First-principles data

formula, space group, method, result
γ-glycine (C2H5O2N), -, r2SCAN+rVV10, hole effective mass m_h* in the (001) plane 44 m_e; hole effective mass along [001] 2.9 m_e
C16H14CuIN2S3, "P-1, no. 2", r2SCAN+rVV10, elastic stiffness C45 -0.1 GPa; elastic stiffness C46 0.8 GPa; elastic stiffness C56 -1.1 GPa
LuPu2O6, "Immm, no. 71", r2SCAN+U, Bader volume averaged over Lu sites 11.5 Å³; Bader volume averaged over Pu sites 14.6 Å³; Bader volume averaged over O sites 12.0 Å³
Sr2PdCu4Ge3, "P-4m2, no. 115", r2SCAN meta-GGA, modulus of rigidity (G) 34.1 GPa; tensile modulus 90.2 GPa; Poisson ratio 0.32; ρ_calc 6.83 g/cm3; inverse volume compressibility 84.5 GPa; A^U 0.30